Calculated properties

Q: What does r²SCAN, with independent particles give for Au₃Si in I4/mmm?
A: The 193 nm k value of the film is 1.73 and the n (film, λ = 193 nm) is 1.44.

Task: estimate the r²SCAN+rVV10 with the gap of HSE06, with independent particles result for rhombohedral Bi₂Te₃ in R-3m.
Answer: 193 nm k value of the film 0.99 and n (film, λ = 193 nm) 1.16

Q: What does r²SCAN+rVV10 with the gap of HSE06, with independent particles give for In₄GeSb₂Te in I-42m?
A: The 193 nm k value of the film is 2.23 and the n (film, λ = 193 nm) is 0.94.

Q: What does r²SCAN, with independent particles give for cubic NiP₂?
A: The 193 nm k value of the film is 2.08 and the n (film, λ = 193 nm) is 1.29.

Task: estimate the r²SCAN+rVV10 with the gap of HSE06, with independent particles result for pyrite-type MgTe₂ in Pa-3.
Answer: 193 nm k value of the film 2.48 and n (film, λ = 193 nm) 2.39

Q: What does r²SCAN, with independent particles give for NdMg₅Bi₄ in P-3m1?
A: The 193 nm k value of the film is 2.12 and the n (film, λ = 193 nm) is 0.77.

Q: What does r²SCAN, with independent particles give for Nd3In4Ge in I4/mcm?
A: The 193 nm k value of the film is 2.29, the n (film, λ = 193 nm) is 0.88 and the layer thickness d (OD = 3, λ = 193 nm) is 50 nm.

Q: What does r²SCAN, with independent particles give for Mn₆CoRu in Cmmm?
A: The 193 nm k value of the film is 2.04 and the n (film, λ = 193 nm) is 1.08.

Task: estimate the r²SCAN, with independent particles result for Th₆N₅ in C2/m.
Answer: 193 nm k value of the film 1.85, n (film, λ = 193 nm) 1.90 and layer thickness d (OD = 3, λ = 193 nm) 57 nm

Q: What does r²SCAN with the gap of HSE06, with independent particles give for NiTaO₄ in P2/c?
A: The 193 nm k value of the film is 1.19 and the n (film, λ = 193 nm) is 2.37.

Task: estimate the r²SCAN, with independent particles result for LiTaNb2 in Cmmm.
Answer: 193 nm k value of the film 2.58, n (film, λ = 193 nm) 1.25 and layer thickness d (OD = 3, λ = 193 nm) 43 nm

Task: estimate the r²SCAN, with independent particles result for Ba₃Pt₂Zn₃ in Cmcm.
Answer: 193 nm k value of the film 1.25 and n (film, λ = 193 nm) 1.13

Task: estimate the r²SCAN, with independent particles result for MnFe₅ in Amm2.
Answer: 193 nm k value of the film 1.52 and n (film, λ = 193 nm) 1.01

Task: estimate the r²SCAN with the gap of HSE06, with independent particles result for pyrochlore Gd₂Hf₂O₇.
Answer: 193 nm k value of the film 0.24 and n (film, λ = 193 nm) 2.61

Q: What does r²SCAN+rVV10, with independent particles give for SrIr2Sn2 in P4/nmm?
A: The 193 nm k value of the film is 1.65 and the n (film, λ = 193 nm) is 1.95.

Task: estimate the r²SCAN, with independent particles result for Dy₂CO in R-3m.
Answer: 193 nm k value of the film 1.21 and n (film, λ = 193 nm) 2.35

Task: estimate the r²SCAN, with independent particles result for Hf₂Ni₂Si₃ in C2/m.
Answer: 193 nm k value of the film 2.45, n (film, λ = 193 nm) 1.90 and layer thickness d (OD = 3, λ = 193 nm) 43 nm

Task: estimate the r²SCAN+rVV10, with independent particles result for Na4Sn2Bi5 in P2/m.
Answer: 193 nm k value of the film 1.75 and n (film, λ = 193 nm) 1.08

Q: What does r²SCAN, with independent particles give for HfTiW4 in F-43m?
A: The 193 nm k value of the film is 2.68, the n (film, λ = 193 nm) is 1.61 and the layer thickness d (OD = 3, λ = 193 nm) is 40 nm.

Q: What does r²SCAN, with independent particles give for MgZr8 in C2/m?
A: The 193 nm k value of the film is 1.89, the n (film, λ = 193 nm) is 0.85 and the layer thickness d (OD = 3, λ = 193 nm) is 61 nm.

Q: What does r²SCAN, with independent particles give for AgVS₂ in P6₃/mmc?
A: The 193 nm k value of the film is 1.77 and the n (film, λ = 193 nm) is 1.19.

Task: estimate the r²SCAN+rVV10, with independent particles result for ullmannite-type PdSbS in P213.
Answer: 193 nm k value of the film 1.48 and n (film, λ = 193 nm) 1.66

Task: estimate the r²SCAN with the gap of HSE06, with independent particles result for Sc₄C₃ in I-43d.
Answer: 193 nm k value of the film 1.66 and n (film, λ = 193 nm) 2.07

Q: What does r²SCAN, with independent particles give for YCu₆O₈Cl in Fm-3m?
A: The 193 nm k value of the film is 0.75 and the n (film, λ = 193 nm) is 1.88.